{"compound": "BaSr₂CrF₈ (barium strontium chromium fluoride)", "space_group": "P1̄", "system": "neutral Ba antisite on the Sr site (Ba_Sr), 36-site supercell", "method": "PBEsol+DMFT", "maximum long-time d-shell magnetic moment in the paramagnetic phase [Bohr magnetons]": 3.934, "instantaneous d-shell moment (maximum over sites) [Bohr magnetons]": 3.960}
{"compound": "Co-Pt compound CoPt", "space_group": "P4/nmm", "method": "PBEsol+DMFT", "maximum long-time d-shell magnetic moment in the paramagnetic phase [Bohr magnetons]": 1.172, "instantaneous d-shell moment (maximum over sites) [Bohr magnetons]": 1.749, "mass enhancement m*/m": 2.722}
{"compound": "SrAgVTe₃ (strontium silver vanadium telluride)", "space_group": "P2₁/m", "system": "neutral vanadium antisite on the Ag site, 24-site supercell", "method": "PBEsol+DMFT", "maximum long-time d-shell magnetic moment in the paramagnetic phase [Bohr magnetons]": 2.923, "instantaneous d-shell moment (maximum over sites) [Bohr magnetons]": 3.123}
{"compound": "CoC₄N₆", "space_group": "P4₂/mnm", "method": "PBEsol+DMFT", "maximum long-time d-shell magnetic moment in the paramagnetic phase [Bohr magnetons]": 2.768, "instantaneous d-shell moment (maximum over sites) [Bohr magnetons]": 2.822}